{"compound": "CuAlTi₂O₆", "space_group": "R3", "system": "neutral vacancy on the O sublattice (site 1 of 2), supercell size: 40 atoms, reference: pure elements", "method": "r2SCAN", "E_form [eV]": 5.35}
{"compound": "wurtzite AlN", "space_group": "P63mc", "system": "neutral Al vacancy, under -0.5% of biaxial strain in the (0001) plane, 36-atom cell, N-rich", "method": "PBEsol", "E_form [eV]": 6.61}